DFT results

Task: estimate the HSEsol result for Co5Ni2Al7 in P-1.
Answer: electronic DOS in a window of about ±0.4 eV centered on the Fermi energy 0.249 states/eV per atom, spin polarisation in the vicinity of the Fermi level 10.42 % and largest on-site spin moment 1.147 μ_B

Q: What does rVV10 give for TaTe5 (tantalum telluride) in Cmcm?
A: The electronic DOS in a window of about ±0.4 eV centered on the Fermi energy is 0.524 states/eV per atom.